Q: What does r2SCAN give for Si2N2O in Cmc21 (-1.6% biaxial strain in the (001) plane) (remark: doubtful)?
A: The hole effective mass (harmonic mean over directions) is 3.552 mₑ.

Q: What does PBEsol give for rhombohedral HfTi3C3N in R3m (-0.5% biaxial strain in the (0001) plane)?
A: The calculated band-gap energy is 0.0 eV.

Task: estimate the revTPSS result for monoclinic ordered PbS0.5Se0.25Te0.25 in P2/m (-1.5% biaxial strain in the (001) plane).
Answer: strain energy per atom 2.759 meV/atom and direction-averaged in-plane stress σ_ip (positive for tension) -0.968 GPa

Q: What does PBEsol give for Ca2AlNbO6 in P4/mmm?
A: The mass per unit volume is 4.277 g/cm^3, the avg. NN distance r_NN is 2.033 Å, the lattice parameter a is 3.867 Å, the cell length c is 7.685 Å and the Ca-site bond length averaged over the 12 nearest neighbours is 2.742 Å.